Computed values

compound	space group	system	method	remark	result
tetragonal PbTiO3	P4mm	Ce on Ti's site	G₀W₀@r²SCAN + r²SCAN relaxation energies	a charge may not be stable; less sure for a partly filled d or f shell; the host's gap is unsure; not converged with the cell's size; not checked against measurements	(0/1-) acceptor level above the valence band 2.82 eV
c-In$_2$O$_3$	-	C$_{\mathrm{O}}$-Mo$_{\mathrm{In}}$, in its lowest form at each charge	HSE	its two charges lie on unlike sites or axes; not checked against measurements	(3+/1+) transition level above the valence band 1.87 eV
ordered Ga$_{0.25}$Al$_{0.75}$P	P$\bar{4}$3m, #215	Re$_{\mathrm{Ga}}$ center, an ordered alloy	HSE	spin-orbit coupling matters here, and is left out; less sure for a partly filled d or f shell; a charge may not be stable	(2+/1+) double donor level above the valence band 0.25 eV; (2+/1+) double donor level below the conduction band 2.05 eV
HfO$_2$	Pca2$_1$, #29	Rh$_{\mathrm{Hf}}$ center	HSE	less sure for a partly filled d or f shell; the host's gap may be too narrow	(2-/3-) triple acceptor level above the valence band 4.38 eV; (2-/3-) triple acceptor level below the conduction band 1.72 eV
ordered Mg$_{0.75}$Cd$_{0.25}$Te	P$\bar{4}$3m, #215	Si$_{\mathrm{Cd}}$ center, an ordered alloy	G₀W₀@r²SCAN + r²SCAN+rVV10 relaxation energies	spin-orbit coupling matters here, and is left out; the host's gap may be too narrow; not converged with the cell's size; not checked against measurements	(2+/1+) double donor level above the valence band 1.46 eV; (1+/0) donor level above the valence band 1.70 eV
extra Ir atom in H-free amorphous silicon oxycarbide with 9% C	-	mean over cells' lowest sites	PBEsol on r²SCAN geometries	not checked against measurements; the glass is a bond-switching model; this method may prefer other sites	(1+/1-) transition level above the valence band 2.46 eV
cubic GaP	-	Sr$_{\mathrm{Ga}}$ center	HSE	not converged with the cell's size; not checked against measurements	(1+/0) donor level above the valence band 0.35 eV; (1+/0) donor level below the conduction band 1.91 eV
amorphous Na$_2$Si$_2$O$_5$ with one added Co atom	-	mean over cells' lowest sites	r²SCAN+rVV10 on r²SCAN geometries	not checked against measurements; a learned potential made the glass	(2+/1+) double donor level above the valence band 2.33 eV; (1+/0) donor level above the valence band 3.44 eV; (0/1-) acceptor level above the valence band 3.55 eV